Computed values

[transition-state theory with Eckart tunneling on PW6B95-D3(BJ)//ωB97X-D3(BJ)] the gas-phase addition MoO2I2 + SiH4 → MoO(SiH3)(OH)I2 (remark: not checked against measurements; may be far slower at low pressure): log10 of the rate constant in cm³ molecule⁻¹ s⁻¹ (100 °C, high-pressure limit) = -36.1, log10 of the rate constant in cm³ molecule⁻¹ s⁻¹ (200 °C, high-pressure limit) = -31.4, log10 of the rate constant in cm³ molecule⁻¹ s⁻¹ (300 °C, high-pressure limit) = -28.2, log10 of the rate constant in cm³ molecule⁻¹ s⁻¹ (400 °C, high-pressure limit) = -25.9
[r2SCAN meta-GGA] amorphous InGaO_x (In/Ga = 3/1), O atom (bonded to 3 In and 1 Ga; 3.98 Å from the defect) at interstitial H (charge -1; as a hydroxyl; nearest metals In at 2.6 Å, In at 2.6 Å, In at 2.7 Å, Ga at 2.8 Å and Ga at 2.9 Å) (remark: such values missed their lab check; a learned potential made the glass; it may ionize in a larger cell; metals trap two of the electrons, and in HSE06 such forms are almost never as stable as charge +1): quadrupole coupling C_Q of ¹⁷O = -2.30 MHz, field-gradient asymmetry η = 0.10
[r2SCAN+rVV10] β-Si3N4(0001) surface with 6.0 NH2 and 6.0 NH groups per nm², surface N atom (bonded to H and Si, and to Ti of the adsorbate; accepting an H bond from N, donating an H bond to N; level with the adsorbate-free surface's top heavy atom) beside the adsorbed product of the step N-Ti(NMe2)3* + NH3 → N-Ti(NH2)(NMe2)2* + HNMe2 (earlier: Ti(NMe2)4 binds at N-H and loses NMe2 as HNMe2), coverage 0.67 per nm² (remark: the product may have lower forms): bond length N-H = 1.02 Å, bond length N-Si = 1.72 Å, bond length N-Ti (to the adsorbate) = 1.93 Å, hydrogen-bond length from H to its acceptor (accepted from N) = 2.35 Å, hydrogen-bond length from H to its acceptor (donated to N) = 2.04 Å
[transition-state theory on rev-vdW-DF2//r2SCAN+rVV10] a-Al2O3 (7.2 OH/nm²), reaction C3H9OSi* + H* → C3H10OSi at a full inhibitor layer of (diethylamino)trimethylsilane (bound by SiMe3(NEt2) + H* → SiC3H9* + C4H11N; 2.7 per nm²), 1.11 nm² cell (remark: r2SCAN+rVV10 missed its lab check on layers' densities and losses; one patch of a glass that a learned potential made; the slab has a lower form): log10 of the net rate per site in s⁻¹, ignoring competing reactions (150 °C) = 6.1, log10 of the net rate per site in s⁻¹, ignoring competing reactions (250 °C) = 8.6, log10 of the net rate per site in s⁻¹, ignoring competing reactions (350 °C) = 10.1, log10 of the net rate per site in s⁻¹, ignoring competing reactions (450 °C) = 10.9
[r2SCAN-D4//ωB97X-D3(BJ)] the gas-phase ion-pair formation e⁻ + ZrOI2 → ZrI2⁺ + O⁻ + e⁻ (remark: not checked against measurements): thermochemical threshold energy at 0 K = 13.08 eV
[rev-vdW-DF2] cyclo[CCHCHCHCHCH] adsorbed on Si-terminated tetragonal WSi2(112) (remark: this method missed its lab check): formation energy (against CH4(g) and H2(g)) = 5.64 eV
[HISS] substitutional N on the O site in amorphous In-Zn-O (In:Zn = 1:1), at an O site originally bonded to In at 2.08 Å, In at 2.12 Å, In at 2.15 Å, Fermi level at the conduction band minimum, against ½N2 and ½O2 (remark: a learned potential made the glass; not checked against measurements, and a related check on crystals missed; one site in one model; may include the glass's own relaxation): formation energy (charge -1) = 4.03 eV
[r2SCAN meta-GGA] amorphous InGaZnO4 of low density (5.53 g/cm³), O atom (bonded to 2 In and 1 Zn; 3.60 Å from the defect) at an O vacancy holding two H (charge 0; as two H on metals; the missing O was bonded to 2 In and 1 Zn; nearest metals In at 2.0 Å, Zn at 2.1 Å, In at 2.1 Å, Zn at 3.6 Å and Zn at 3.6 Å) (remark: such values missed their lab check; a learned potential made the glass): quadrupole coupling C_Q of ¹⁷O = 5.22 MHz, field-gradient asymmetry η = 0.49
[HSE06 hybrid DFT] Al2O3 film on the Ge(001) substrate, O atom (bonded to 3 Al at 1.75 to 2.17 Å; 5.4 Å into the amorphous Al2O3 from the interface) in a stack (remark: one small model of the interface): intrinsic-atomic-orbital (IAO) charge of O (ground state) = -0.91 e
[transition-state theory on PBEsol with r2SCAN+rVV10's prefactor] a single Al adatom on graphene (remark: the same calculation in r2SCAN+rVV10 missed its lab check on barriers): rate per path of hopping in the easiest direction (25 °C) = 1e+10 s⁻¹, rate per path of hopping in the easiest direction (100 °C) = 3e+10 s⁻¹, rate per path of hopping in the easiest direction (250 °C) = 1e+11 s⁻¹
[HSE06 ΔSCF on r2SCAN+rVV10 geometries] (101)-oriented α-cristobalite SiO2 with 4.9 × 10¹⁴ surface Si-CH3 groups/cm², O atom (in O3; bonded to O, and to Si of the surface) of reacted O3 (turned into CH3O3 (with CH3 from the slab, on Si)), coverage 0.61 per nm² (remark: its lab check passed, but had no case like this; other products may be lower; less sure, as electrons probably drifted into a level that the hole pulls down): core-level O 1s binding energy (from the vacuum level of the adsorbate-free surface, calibrated to one measured line) = 538.01 eV, core-level O 1s binding-energy shift (relative to the substrate's own line) = 1.26 eV
[rev-vdW-DF2//r2SCAN+rVV10] (100)-(2×1) Si0.5Ge0.5 with a single H on each dimer atom, after trading 3.3 H per nm² for Br, 1.23 nm² cell (remark: one random arrangement of the alloy; r2SCAN+rVV10 missed its lab check on level shifts): shift of the vacuum level from the unmodified surface (against the potential deep in the slab) = 0.55 eV